Formula, Space group, Case, Functional, Remark, Result
SrTiO3, -, "H migration by the interstitial mechanism, tetragonal, charge +1", r2SCAN, this method missed its lab check, ΔEm for three-dimensional migration 0.34 eV
4H-SiC, -, "migration of the gallium interstitial, triply positive", r2SCAN, -, migration barrier in the (0 0 1) plane 1.61 eV; upper-bound migration barrier for 3D percolation 2.76 eV
wurtzite AlN, -, "migration of the Zn_Al–Va_Al pair, net charge -4", RPA+ on HSE06's orbitals, "The guest and the vacancy have formal charges of one sign, so they may repel, and be kept together only by the definition; this method missed its lab check", migration barrier in the (0 0 1) plane 2.36 eV
fluorite-type CaF2, -, "migration of the Be_Ca–Va_Ca pair, doubly negative", r2SCAN, -, ΔEm for 3D migration 1.68 eV; highest solute-jump saddle-point energy Esp 0.84 eV
TiO2, -, "C migration by the interstitial mechanism, anatase, charge +4", RPA+ on HSE06's orbitals, this method missed its lab check, ΔEm for three-dimensional migration 1.38 eV
SiGe, F-43m, "Pd migration by the interstitial mechanism, ordered zinc-blende, charge 0", r2SCAN, -, ΔEm for 3D migration 0.32 eV
GeO2, -, "C migration by the interstitial mechanism, α-quartz, charge +4", r2SCAN, "r2SCAN's barrier changed by +0.40 eV from the smaller supercell to the larger, so it may not be converged in the cell's size; In r2SCAN a form with the displaced host atom further from the guest, or the host further rearranged, lies up to 0.3 eV below the lowest compact form; this method missed its lab check", ΔEm for three-dimensional migration 1.51 eV
α-quartz SiO2, -, "migration of the beryllium interstitial, doubly positive", RPA+ on HSE06's orbitals, this method missed its lab check, Em along [0 0 1] 0.50 eV
zinc-blende ZnTe, -, "migration of the gold interstitial, singly negative", HSE06, this method missed its lab check, ΔEm for three-dimensional migration 0.49 eV
β-Ga2O3, -, "migration of the Zn_Ga–Va_Ga pair, net charge -4", RPA+ on r2SCAN's orbitals, "The guest and the vacancy have formal charges of one sign, so they may repel, and be kept together only by the definition; this method missed its lab check", Em along [0 0 1] 2.12 eV
ordered zinc-blende In0.5Ga0.5As, -, "migration of the potassium interstitial, singly positive", HSE06, -, ΔEm for 3D migration 1.03 eV
GaAs, -, "Y migration by the vacancy mechanism, zinc-blende, on Ga's site, paired with a vacancy of Ga, charge -3", HSE06, this method missed its lab check, ΔEm for three-dimensional migration 2.35 eV
fluorite-type CoSi2, -, migration of the Au_Co–Va_Co pair, r2SCAN, -, ΔEm for 3D migration 2.53 eV; highest solute-jump saddle-point energy Esp 2.29 eV
wurtzite InN, -, "migration of the indium vacancy, ion charge: 3, path: the easiest", r2SCAN on a learned potential's paths, -, migration energy barrier 1.61 eV
AlAs, F-43m, "Zr migration by the vacancy mechanism, zinc-blende, on Al's site, paired with a vacancy of Al, charge -2", r2SCAN, -, ΔEm for 3D migration 1.94 eV; highest solute-jump saddle-point energy Esp 0.38 eV
hexagonal La2O3, -, "migration of the lanthanum vacancy, triply negative", RPA+ on HSE06's orbitals, not checked against measurements, migration barrier for a nearest-neighbor hop of 3.77 Å 2.09 eV